## Ca₂PtSnO₆ (space group P2₁/c)
r²SCAN + spin-orbit coupling results
undoped conductivity over relaxation time (best conducting, 900 K): 0.00091 ×10¹⁸ per Ω m s
undoped conductivity over relaxation time (second, 900 K): 0.00073 ×10¹⁸ per Ω m s
undoped conductivity over relaxation time (third, 900 K): 0.00069 ×10¹⁸ per Ω m s